First-principles data

Within DD-RSH-CAM, a Sn atom occupying an I lattice site (site 3 of 4) in BaPdI₄O₁₂ in P1 (25% Sn) is found to have a theoretical electronic gap between occupied and empty levels of 2.872 eV, a total magnetic moment per cell of 1 μB and a maximum site-projected spin moment of 0.672 μB.

Within DFT-HSE06, the (112̄0) facet of Na₆AsBi in P6̄m2 (10.5 Å film) is found to have a specific surface energy of 0.3 J m-2.